DFT results

We ran ωB97X-D3(BJ) on the gas-phase RuCl2(CO)3···Zn(C2H5)2 adduct formed prior to ligand exchange to Ru(C2H5)Cl(CO)3 and Zn(C2H5)Cl (singlet state) and found that its Ru-Cl distance (bond that the reaction breaks) is 2.37 Å, its Ru-Cl Mayer bond order (bond that the reaction breaks) is 0.79, its Zn-C distance (bond that the reaction breaks) is 1.99 Å, its Zn-C Mayer bond order (bond that the reaction breaks) is 0.89, its Ru-C distance (bond that the reaction forms) is 3.46 Å and its Ru-C Mayer bond order (bond that the reaction forms) is 0.00.
When the gas-phase protolysis transition state [RuCl4···(CH3)2NNH2]‡ leading to Ru(CH3N(CH3)NH)Cl3 + HCl (singlet pathway) is calculated with ωB97X-D3(BJ), the Ru-Cl distance (breaking bond) is 2.55 Å, the Ru-Cl Mayer bond order (breaking bond) is 0.50, the H-N distance (breaking bond) is 1.43 Å, the H-N Mayer bond order (breaking bond) is 0.23, the Ru-N distance (forming bond) is 1.98 Å and the Ru-N Mayer bond order (forming bond) is 1.31.